Simulation summary

crystal, space group, case, theory, remark, isotropic ¹¹⁹Sn hyperfine coupling a [MHz], axial ¹¹⁹Sn hyperfine coupling b (A∥ = a + 2b) [MHz]
rutile SnO2, P42/mnm, "Cd on Sn's site, charge +1, spin 3/2, about C1 symmetry, nucleus: Sn with 6 O at 2.01 to 2.11 Å, 2.11 Å from the atom with the most spin, mean of 2 alike", DD-PBE0 on HSE06 geometries, the isotropic part lacks core polarization, 84.8, 1.69